First-principles data

zinc-blende Si$_{0.5}$Ge$_{0.5}$, Se-on-Si substitution (SeSi), ordered alloy, ground-state structure in each charge state by HSE (remark: not checked against measurements) => transition level ε(+1/0) measured from the VBM 0.76 eV, pressure coefficient of the energy separation from the VBM up to the (+1/0) level -1 meV/GPa, linear pressure coefficient of E$_{CBM}$ − ε(+1/0) -16 meV/GPa